Simulation summary

Within PBE+D3, ordered Ba₁.₅Sr₀.₅OI₂ (#8) is found to have a cell volume per atom of 34.2 Å³ per atom.

ScGaO₃ (#62) was studied in MACE-MPA-0 (machine-learned potential), where its ΔHf equals -2.79 eV per atom.

In_Pt in SnPt₂Se₆ (#164) (12.5% In) was studied in rev-vdW-DF2, where its DOS within ~0.4 eV of EF equals 0.235 states/eV per atom.

Within DFT-LDA, the (010) surface of Ta3CN2 (Amm2) (18.5 Å film) is found to have a WF of 4.55 eV.

Within PET-MAD-S 1.6 (machine-learned potential), Sc6AlInN8 (Cm) is found to have a cell volume per atom of 11.1 Å³ per atom.

Within rev-vdW-DF2, hexagonal Ge2Sb2Te5 (P-3m1) is found to have a length of lattice vector a of 4.276 angstrom and a cell parameter along the c axis of 17.14 angstrom. In the lab, it shows a = 4.225 Å (trigonal).

Within SevenNet-0 (machine-learned potential), the (001) surface of Ta4N5 (I4/m) (6.4 Å film) is found to have a surface formation energy of 1.25 J/m2.

IrCoSi₂ (100) (#4) (9.1 Å film) was studied in PET-OMat-S (machine-learned potential), where its surface formation energy equals 1.97 J/m2.

Ca₄Sb₂Se (112̄0) (#187) (9.9 Å film) was studied in GGA-PBE (remark: doubtful: the gap is so narrow that the bands may be crossed or inverted), where its calculated minimum direct energy gap equals 0.074 eV.

Within GGA-PBEsol, Ti3CoAl4 (P3m1) is found to have a DOS within ~0.4 eV of EF of 0.857 states/eV per atom.

Within TPSS, Cd substituting for Al (site 2 of 4) in IrAl (P3m1) (under -3% of biaxial strain in the (0001) plane, 1 in 16) (remark: doubtful: it includes the strain energy of another functional's geometry) is found to have an energy of substitution of 2.14 eV.

In_Al (site 2 of 3) in Ru₈CuAl₇ (#139) (1 in 14) was studied in optB86b-vdW, where its DOS within ~0.4 eV of EF equals 0.854 states/eV per atom.

Within HSE, InAl2Sb3 (I-4m2) is found to have a calculated widest band gap in the vicinity of the Fermi level of 1.592 eV and a calculated gap between the highest occupied and lowest unoccupied levels of 1.592 eV.

Within GGA-PBEsol, Vac_V⁰ in InVC₂ (#160) (28-atom cell) is found to have an average nearest-neighbor outward relaxation at the defect site of 0.964 angstrom and a maximum change in position of a host atom of 3.030 angstrom.

As_Se in ordered AlTe₀.₅Se₀.₅ (#186) (1 in 8) was studied in DFT-LDA (remark: doubtful: the moment doesn't fit the electron count, so bands are partly filled on this k-mesh), where its calculated widest band gap in the vicinity of the Fermi level equals 0.416 eV and its calculated gap between the highest occupied and lowest unoccupied levels equals 0.000 eV.

Within r2SCAN+rVV10, V_Te⁰ (site 1 of 8) in ordered Hf₀.₅Ti₀.₅GeTe₄ (#8) (36-atom cell, from the pure elements) (remark: doubtful: it includes the strain energy of another functional's geometry) is found to have an E_form of 2.28 eV.